DFT results

[r2SCAN+rVV10] LaAuSe [P4/nmm, tetragonal]: elastic shear modulus = 19.5 GPa, Young's modulus (Y) = 53.9 GPa, Poisson's ratio ν = 0.38, density = 9.07 g cm⁻³, B = 76.5 GPa, universal elastic anisotropy index = 1.3
[r²SCAN] elpasolite Rb2KScF6: elastic shear modulus = 16.3 GPa, Young's modulus (Y) = 43.0 GPa, Poisson's ratio ν = 0.32, density = 3.34 g cm⁻³, B = 39.4 GPa, universal elastic anisotropy index = 3.2